First-principles data

AgHg2AlS4 (space group I-42m) by OFR2 → volume 23.2 A^3/atom
As2LaRu (space group R-3m, rhombohedral) by PET-MAD-S 1.6 (machine-learned potential) → bulk elastic modulus 88 GPa
ordered ReAs1.5P2.5 (space group P1, triclinic) by HSE06 hybrid DFT → formation energy -0.25 eV/atom
Ca3SeC3 (space group P-6m2), -2.25% uniaxial strain along [0001], other dimensions held by B3LYP → calculated electronic band gap 2.46 eV
CdLi2Se2SnTe2 (space group C2, monoclinic), constrained to the Li2CdGeSe2Te2 lattice by DD-RSH-CAM → calculated min. direct gap 2.237 eV
AlHfZn (space group I4mm) by DFT (PBEsol) (remark: without LO-TO splitting) → ω_max(Γ) 272 cm⁻¹
Cd2HgTe3 (space group P3m1, trigonal) by vdW-DF3-opt1 → volume 34.7 A^3/atom
AuPt2Sn (space group P4/mmm, tetragonal) by PET-OMat-S (machine-learned potential) → Hill-averaged shear modulus G_H 21.09 GPa, aggregate Young's modulus Y (VRH) 60.54 GPa, elastic modulus C11 189.8 GPa, elastic modulus C12 128.0 GPa, elastic modulus C13 142.7 GPa, elastic modulus C33 193.9 GPa